| Crystal | Space group | Method | avg. distance from Sn to its 12 NNs [Å] |
|---|---|---|---|
| SnIn$_3$Ag$_8$ | Imm2 | r²SCAN | 3.033 |
| SnInAu$_8$Pd$_2$ | P-1 | r²SCAN | 2.937 |